DFT results

With HSE06+D3(BJ), we obtain for ordered Sn₀.₅Ge₀.₅Se₂ [C2/m] ((100) biaxial strain, ε = -1.5%) a calculated bandgap energy of 0.7 eV.

With LC-ωPBE, we obtain for Ba₂LuFeO₆ [Fm3̄m] (remark: not the ground state) a calculated bandgap energy of 7.3 eV.

With GGA-PBEsol, we obtain for In3B2P2As3 [R3m] a lowest q = 0 optical phonon frequency ν_opt (minus sign if imaginary) of 31.50 1/cm.

Calculations on Zr3Ti6CN2 [C2/m] (+2.4% biaxial strain in the (001) plane) with TM yield a density of states within about 0.4 eV of the Fermi energy of 0.727 states/eV per atom, an energy relative to the unstrained structure of 14.51 meV per atom and an avg. in-plane stress (+ = tension) of 6.368 GPa.